Computed values

hexagonal BaCsCO3F (P-6m2, No. 187) / EV93 (remark: doubtful) / hole effective mass m_h* harmonically averaged over directions: 4.938 m₀
triclinic PtSe6Br2 (P-1, No. 2) / PBEsol / hole effective mass m_h* harmonically averaged over directions: 0.823 m₀
La4Ni3PtBi4 (P-43m) / r²SCAN / hole effective mass m_h* harmonically averaged over directions: 0.113 m₀ / frequency of the highest optical mode at Γ in the computed cell: 157.4 cm⁻¹ / mixing energy relative to LaNiBi and LaPtBi in the F-43m structure: 8.191 meV per atom
rhombohedral cesium rubidium tin oxide CsRbSn2O3 (R-3m, No. 166) / LDA / hole effective mass m_h* harmonically averaged over directions: 0.218 m₀ / shear modulus (VRH average): 23.18 GPa / polycrystalline Young's modulus (Hill): 55.28 GPa / elastic stiffness constant C11: 89.01 GPa / elastic stiffness constant C12: 26.13 GPa